Simulation summary

| compound | symmetry | functional | result |
|---|---|---|---|
| Ga₂RhSr₆ | P6̄2m | r²SCAN | interband ε_2 at 0.5 eV 45; interband ε_2 at 0.75 eV 33; interband ε_2 at 1 eV 33; interband ε_2 at 1.25 eV 22; interband ε_2 at 1.5 eV 24; interband ε_2 at 2 eV 11 |
| Sr2AgAu | P21/m | r²SCAN | interband ε_2 at 3 eV 5.7; interband ε_2 at 5 eV 3.6 |
| Ca2Pd3P | R-3m | r²SCAN | interband ε_2 at 3 eV 7.5; interband ε_2 at 5 eV 5.3 |
| Fe₆TiGe₆ | P6/mmm | r²SCAN | interband ε_2 at 0.5 eV 70; interband ε_2 at 0.75 eV 49; interband ε_2 at 1 eV 46; interband ε_2 at 1.25 eV 31; interband ε_2 at 1.5 eV 28; interband ε_2 at 2 eV 25 |
| LaMg3Ge2 | C2/m | r²SCAN | interband ε_2 at 3 eV 20; interband ε_2 at 5 eV 6.6 |
| Pd₂BaSi₄ | I4/mmm | r²SCAN | interband ε_2 at 0.5 eV 80; interband ε_2 at 0.75 eV 47; interband ε_2 at 1 eV 33; interband ε_2 at 1.25 eV 20; interband ε_2 at 1.5 eV 23; interband ε_2 at 2 eV 13 |
| AgPd₉Ti₂ | P4/mmm | r²SCAN | interband ε_2 at 0.5 eV 40; interband ε_2 at 0.75 eV 32; interband ε_2 at 1 eV 24; interband ε_2 at 1.25 eV 33; interband ε_2 at 1.5 eV 49; interband ε_2 at 2 eV 35 |
| Pd₃RuLa₄ | Pmm2 | r²SCAN | interband ε_2 at 3 eV 13; interband ε_2 at 5 eV 7.8 |